DFT results

W$_2$Mo$_2$GeSi$_7$ (P4mm), neutral tungsten-on-molybdenum antisite defect (W$_{Mo}$) (next to 1 Ge and 9 Si), 48-atom supercell, referenced to the pure elements | PBEsol | E$_{form}$ 0.5 eV
Cd$_5$Zn$_5$S$_8$Te$_2$ (P1), antimony incorporated on the cadmium sublattice (Sb$_{Cd}$) (site 5 of 5), on 1 of 10 sublattice sites | PBEsol (remark: doubtful: it relaxed to a cell whose proportions differ from the given one's by over 8%) | calculated largest E$_g$ near the Fermi energy 0.679 eV | calculated E$_{LUMO}$ − E$_{HOMO}$ 0.000 eV
Mn$_2$CoSb (manganese cobalt antimonide) (F$\bar{4}$3m), (110) surface plane, t$_{film}$ = 8.3 Å | r²SCAN | calculated energy band gap 0.0 eV
Ti$_5$Te (titanium telluride) (Cmmm), neutral vacancy on the titanium sublattice (V$_{Ti}$) (site 2 of 3), in the titanium-rich limit, using a cell of 36 atoms | PBEsol | E$_{form}$ 1.8 eV
Hf$_6$CuTe$_2$ (hafnium copper telluride) (P$\bar{6}$2m), (10$\bar{1}$0) surface plane, t$_{film}$ = 13.0 Å | r2SCAN+D3(BJ)-ATM | DOS near E$_F$ (about ±0.2 eV) 0.941 states/eV per atom
Mg$_2$YSnN (magnesium yttrium tin nitride) (P4/mmm), neutral interstitial magnesium (Mg$_{i}$), 30-atom host supercell | r2SCAN+SOC | DOS near E$_F$ (about ±0.4 eV) 0.214 states/eV per atom
La$_3$AuAl$_3$Si$_2$ (lanthanum gold aluminum silicide) (P$\bar{6}$2m) | MACE-MPA-0 (machine-learned potential) | c$_{44}$ 64.00 GPa | Poisson's ratio (Voigt–Reuss–Hill average) 0.320 | polycrystalline longitudinal sound velocity 4.496 km/s | shear sound speed (polycrystalline) 2.314 km/s | Debye temperature from elastic constants 274.8 K
YbNi2Si2 (I4/mmm), neutral Yb vacancy, 25-atom cell | BEEF-vdW | DOS near E$_F$ (about ±0.4 eV) 0.611 states/eV per atom
ordered TiIn$_{0.8}$Al$_{0.2}$ (P4/mmm) | SevenNet-l3i5 (machine-learned potential) | volume per atom 18 Å³ per atom
Ag4SiO4 (P42/n), Sb substituting for Si, 1 in 4 | HSE06 (remark: doubtful) | calculated largest E$_g$ near the Fermi energy 1.139 eV
BiSO$_3$F (P2$_1$/m), (001) surface plane, t$_{film}$ = 12.9 Å | HSEsol+SOC | electron affinity χ 4.3 eV
SrCaMo$_2$O$_8$ (strontium calcium molybdenum oxide) (I$\bar{4}$) | r²SCAN | mass per unit volume 4.473 g/cm³ | average nearest-neighbour interatomic distance 1.902 Å | lattice constant a 5.332 Å | c 11.69 Å | average nearest-neighbor distance around Sr (CN = 8) 2.562 Å | average nearest-neighbor distance around Ca (CN = 8) 2.500 Å